PET-OMat-S (machine-learned potential) gives CsAuBr₃ perovskite(100) (I4/mmm) (11.9 Å slab) a specific surface energy of 0.06 J/m2.
r2SCAN gives In₂B₂AsP₃ (Pm) a ΔEf of 0.05 eV/atom.